DFT results

Ni3Sn (P63/mmc), (0001) surface, no spin by GGA-PBEsol -> E_surf 1.68 J/m2
Pd5Zn2As (Pbam), (100) surface by r²SCAN -> E_surf 1.19 J/m2
Y2OS2 (P21/c), (11-1) surface by r²SCAN -> E_surf 0.88 J/m2
MgCrO4(1 1 0) (C2/m), treated as non-magnetic by r²SCAN -> E_surf 0.35 J/m2